Simulation summary

Calculations on Li₂EuGeSe₂S₂ [C2, monoclinic] with r2SCAN yield a formation energy of -1.34 eV atom⁻¹.

With r2SCAN+rVV10, we obtain for Rb₃K₄AgCl₈ (rubidium potassium silver chloride) [C2/m, monoclinic] a formation energy of -2.04 eV atom⁻¹.

With r2SCAN+rVV10, we obtain for C₁₅H₁₃Br₂CoN₅S [P1̄, triclinic] a formation energy of 0.03 eV atom⁻¹.

With r2SCAN+rVV10, we obtain for SrPtSb (strontium platinum antimonide) [I4₁md, tetragonal] a formation energy of -1.06 eV atom⁻¹.

With r2SCAN+rVV10, we obtain for NpGe₂F₈ [C2/m, monoclinic] a formation energy of -2.96 eV atom⁻¹.

With r2SCAN, we obtain for CaHoCuSe₃ (calcium holmium copper selenide) [Cmcm, orthorhombic] a formation energy of -1.74 eV atom⁻¹.

Calculations on KNiIrF₆ (potassium nickel iridium fluoride) [Imma, orthorhombic] with r2SCAN+U yield a formation energy of -2.16 eV atom⁻¹.

Calculations on SrPd2AuGe [P4/nmm] with r2SCAN yield a formation energy of -0.66 eV atom⁻¹.